First-principles data

According to r²SCAN+SOC, the (010) HfTi$_7$N$_4$ surface (Imm2, #44) (thickness t = 3.5 Å) has a work function of 3.74 eV.